Computed values

Mo [Im-3m], Cu_Mo-C_i pair, supercell of 108 sites, pair distance 3.52 Å, 2 shared host neighbours, C with 6 neighbouring Mo by RPBE on rescaled r2SCAN geometries (remark: not checked against measurements; the interaction reaches far, so further shells and periodic images may matter) => binding energy of the complex (positive if association is favoured) 0.176 eV
bare GaP(110), etch step *GaBr + HBr(g) → *GaBr-Br + H (on 1 P), where Br is shared with Ga (HBr splitting its H-Br bond; once the site has reacted with 1 HBr), 1.25 nm² cell by r2SCAN+rVV10 (remark: the saddle covers only a later part of the step) => transition-state Bader charge of the reacting Ga atom 1.16 e, transition-state Bader charge of the reacting P atom -0.08 e, transition-state Bader charge of the reacting Br atom -0.57 e, transition-state Bader charge of the reacting H atom -0.47 e
Al3Ni2 [P-3m1], Ir dissolved, rich limits from the elemental reference phases or the onset of spontaneous vacancy formation, neglecting secondary compound phases by PBEsol on r2SCAN geometries (remark: the same calculation in r2SCAN missed its lab check; this route is in doubt) => Ni-rich equilibrium activation enthalpy of diffusion via V_Al, with its most stable site as the zero of energy 3.74 eV, equilibrium activation energy Q for diffusion via Al vacancies in the Al-rich limit, measured from its lowest-energy site 7.37 eV
N at a subsurface interstitial site of the Si-terminated C49-TiSi2(021) surface, axes a < c < b, the most weakly bound atom of an adsorbed layer of 9.8 N atoms/nm² (8 per cell), with the others left on the surface, most stable site 2.37 to 4.73 Å deep by RPBE on rescaled rev-vdW-DF2 geometries (remark: the same calculation in rev-vdW-DF2 missed its lab check on pure metals; the real surface would probably be partly covered by its own adatoms; the layer reconstructs the surface, and other reconstructions may be lower; reference state: metastable, as a structure with one of the layer's atoms under the surface lies lower) => energy relative to the adsorbed state N* 1.55 eV
(101) face of α-cristobalite SiO2 bearing 2.4 –OSi(CH3)3 and 2.4 –OH groups per square nanometer, band of the rock of CH3 bonded to Si (the 2nd highest in wavenumber of 3 such; one mode per cell) at the reacting site before the step O-H* + HfCl4 → O-HfCl3* + HCl, in-plane cell area of 1.6 nm² by rev-vdW-DF2 (remark: such values missed their lab check in r2SCAN+rVV10; one of several forms of this termination; less sure, as it couples to atoms that were held) => harm. freq. 729 cm⁻¹
Ge(100)-(2×1), with one F on each dimer atom, etch step Br2(g) → Br (on a further Ge and a further Ge) + Br (on the site's own Ge), with the surface's Ge-Ge parted, and Ge-F formed (the first reaction of Br2 near the Ge-Ge back bond of (*Ge)2GeF2; once the site has reacted with 1 F2), 1.28 nm² cell by RPBE//r2SCAN+rVV10 (remark: r2SCAN+rVV10 missed its lab check on barriers; another bond may react more easily) => E(TS) − E(adsorbed reactants) 0.59 eV, transition-state energy minus the sum of the isolated reactant energies 1.02 eV, reverse activation barrier 1.24 eV, overall activation barrier ΔE‡ (largest uphill difference between any state and a subsequent one) 1.02 eV
isolated In adatom at the B-type step (triangular microfacet) on Ru(0001) by DFT (PBEsol) (remark: the same calculation in r2SCAN+rVV10 missed its lab check on metal adatoms) => adsorption energy at the step foot, relative to the free atom (negative = bound) -4.168 eV
ceria (CeO2) [Fm-3m], Ar interstitial by r2SCAN meta-GGA (remark: the spin is unsure; a lower state may be missing) => unpaired electron count at charge 0 0.0
H diffusion along the Σ5 (210)[001] symmetric tilt grain boundary in fcc Ir by r2SCAN meta-GGA (remark: this method missed its lab check) => substitutional hydrogen energy relative to the most stable hydrogen state there 0.92 eV, energy of the H interstitial relative to the lowest-energy H configuration there 0.00 eV
bixbyite In2O3, substitutional C impurity at the O site complexed with a substitutional Sn impurity at the In site, most stable configuration of each charge state by DD-r2SCAN (remark: the pair may not be bound; the supercell may bias an open shell's anisotropy; not checked against measurements) => biaxial strain coefficient of the defect formation energy ((001) plane, tensile positive), lowest value over all orientations, charge state +2, Fermi energy at the valence-band edge -133 meV/%, maximum dE_f/dε over defect orientations for biaxial tensile strain in the (001) plane, q = +2, EF at the VBM 61 meV/%, rate of change of the formation energy with uniaxial-stress tensile strain along [110], q = +2, Fermi energy at the valence band edge, lowest value over orientations -86 meV/%, max. dE_f/dε over orientations (uniaxial stress ∥ [110], tensile ε > 0, q = +2, EF = E_VBM) 76 meV/%
AlN(10-10) with all top-layer Al and N atoms singly terminated by OH and H, respectively, etch step *Al + *NH + HF(g) + HF(g) → *Al-F + *NH-H + HF(g) (HF splitting its H-F bond over Al and NH, with a second HF as the proton's relay), simulation cell of 0.93 nm² by RPBE//r2SCAN+rVV10 (remark: not checked against measurements; the surface is metastable, as it has a lower form) => E(slab with both reactants co-adsorbed) − E(slab) − ΣE(isolated molecules) -0.73 eV
short-circuited TaN(111)/Pca2_1-Hf0.5Zr0.5O2(001)/TaN(111) heterostructure with each electrode terminated by its Ta plane, 8 cation planes thick, ordered alloy, rock-salt TaN strained to fit the film, abrupt single-domain model, polarization counted from cubic fluorite, with 1/2 N added for each outermost cation at its top interface, polarized away from the top interface, planes counted from the interface that the polarization points away from by r2SCAN+rVV10 (remark: not checked against measurements; an electrode reconstructed) => layer-projected DOS at the Fermi energy, cation layer 7 0.0074 per eV per cation, layer-projected DOS at the Fermi energy, cation layer 8 0.17 per eV per cation
monoclinic ZrO2 [P21/c], Al on Zr's site next to interstitial H, charge -1, spin 1/2, about C1 symmetry, nucleus: O with 4 Zr at 2.16 to 2.28 Å, 2.18 Å from the atom with the most spin by r2SCAN on HSE06 geometries (remark: this charge is never the stable one; in a test radical the isotropic part was over 25% off the all-electron value) => isotropic ¹⁷O hyperfine constant A_iso -3.09 MHz, anisotropic ¹⁷O hyperfine coupling constant b (A∥ = a + 2b) -5.67 MHz
pristine Pt(111), surface Pt atom (bonded to 9 Pt, and to W of the adsorbate; 0.1 Å above the adsorbate-free surface's top heavy atom; one of 3 alike) beside the adsorbed product of the step WCl5 → WCl4* + Cl*, coverage = 0.94/nm2 by r2SCAN ΔSCF on r2SCAN+rVV10 geometries (remark: its lab check passed, but had no case like this; the program warned about the relaxation's electronic state; the product may have lower forms) => Pt 4f7/2 BE (vs. EF, one-point calibration to experiment) 71.33 eV, Pt 4f7/2 binding energy shift relative to the substrate peak 0.27 eV, Pt 4f7/2 core-level shift excluding final-state screening, relative to the same line of the substrate -0.02 eV, Pt 4f7/2 XPS shift due to final-state effects, measured from the substrate's own peak 0.29 eV
Ba-doped polar orthorhombic Hf0.75Zr0.25O2 (Pca2₁) with Ba on 6.25% of cation sites and charge-compensating vacancies on 3.12% of O sites, zero stress, single Hf23Zr7Ba2O62 SQS, single domain, axis 1 ∥ long axis, axis 3 ∥ P (fluorite reference) by DFT (PBEsol) (remark: not checked against measurements) => stiffness matrix element C11 341 GPa, stiffness matrix element C22 320 GPa, stiffness matrix element C33 329 GPa, stiffness matrix element C23 106 GPa, stiffness matrix element C13 103 GPa, stiffness matrix element C12 126 GPa
Si–N bond cleavage by aqueous OH⁻ in the silicon nitride cluster model Si(OH)3-NHSiH3, 1 extra explicit H2O, 1 M etchant, associative mechanism by DLPNO-CCSD(T)/CBS//B3LYP-D4 plus ωB97M-V/SMD solvation (remark: this method missed its lab check; with so few waters the separated reactants lie too high, so the etchant seems too reactive) => reactant-complex free energy at 25 °C, referenced to the free reactants -25.9 kJ mol⁻¹, G(TS1) − G(separated reactants) for Si–O bond formation with H transfer at 25 °C 28.6 kJ mol⁻¹, relative free energy ΔG of the adduct IM1 at 25 °C (separated reactants taken as zero) -14.9 kJ mol⁻¹, G(TS2) − G(separated reactants) for H transfer at 25 °C 28.7 kJ mol⁻¹, free energy of intermediate 2 (an adduct) with respect to the isolated reactants at 25 °C 26.7 kJ mol⁻¹, Gibbs free energy of the product complex relative to the separated reactants at 25 °C -51.0 kJ mol⁻¹